r2SCAN meta-GGA predicts that AuGaTe2 (#122) has an atomic volume of 30 Å³ per atom. r2SCAN meta-GGA gives Al3Hf2Ir (#11) a bulk modulus B of 132 GPa. r2SCAN meta-GGA gives Cu3H2 (10-17) (#167) a work function Φ of 4.7 eV. r2SCAN meta-GGA gives Mg12Ti3CO13N (P3m1) (remark: the magnetic order is undecided) a max. atomic moment of 0.33 μB, a net magnetization of 0.02 T, an abs(P(E_F)) of 35 % and a ferromagnetic stabilization energy relative to the lowest competing magnetic order of 0.0 meV per magnetic atom.